First-principles data

compound; symmetry; system; theory; remark; result
AgBiO3; R-3; r2SCAN structure; r2SCAN with spin–orbit coupling; its Fermi surface is small, so slight doping could change this greatly; "product ρλ of resistivity and mean free path (constant mean free path, along a) 202 ×10⁻¹⁶ Ω m²; product ρλ of resistivity and mean free path (constant mean free path, along c) 172 ×10⁻¹⁶ Ω m²; product ρλ of resistivity and mean free path (constant mean free path, from the conductivity's mean over directions) 191 ×10⁻¹⁶ Ω m²"
cubic Cu2HfIn; Fm-3m; after r2SCAN structural relaxation; HSE06; -; product ρλ of resistivity and mean free path (constant mean free path) 12.7 ×10⁻¹⁶ Ω m²
hexagonal BaPdAs; P-6m2; after r2SCAN structural relaxation; r2SCAN with spin–orbit coupling; without dispersion, so weakly bound layers or chains may lie too far apart; "product ρλ of resistivity and mean free path (constant mean free path, along a) 12.9 ×10⁻¹⁶ Ω m²; product ρλ of resistivity and mean free path (constant mean free path, along c) 110 ×10⁻¹⁶ Ω m²; product ρλ of resistivity and mean free path (constant mean free path, from the conductivity's mean over directions) 18.3 ×10⁻¹⁶ Ω m²"
hexagonal Pt2B; P6_3/mmc; after r2SCAN structural relaxation; PBEsol; the lattice has imaginary phonons at 295 K in one or more functionals; "product ρλ of resistivity and mean free path (constant mean free path, along a) 7.91 ×10⁻¹⁶ Ω m²; product ρλ of resistivity and mean free path (constant mean free path, along c) 9.96 ×10⁻¹⁶ Ω m²; product ρλ of resistivity and mean free path (constant mean free path, from the conductivity's mean over directions) 8.50 ×10⁻¹⁶ Ω m²"